Simulation summary

r2SCAN predicts that interstitial Br in RhSi (Pnma) (most stable site, Br takes a site of Si and pushes that atom out, Br next to 6 Rh and 4 Si, host Si displaced off the lattice sites, Br taken from Br2 gas) (remark: not checked against measurements; the lowest interstitial has a host atom off its site, which may take a high barrier to reach; the small cell strains the interstitial, raising its energy) has an energy of solution ΔE_sol (ZPE not included) of 5.57 eV and a zero-point-corrected energy of solution ΔE_sol of 5.59 eV. optB86b-vdW on r²SCAN geometries predicts that the Cd_Hf defect in hafnium nitride (HfN) (Fm-3m, cubic) (remark: not checked against measurements) has a Cd impurity formation energy, referenced to bulk Cd and bulk Hf of 4.60 eV.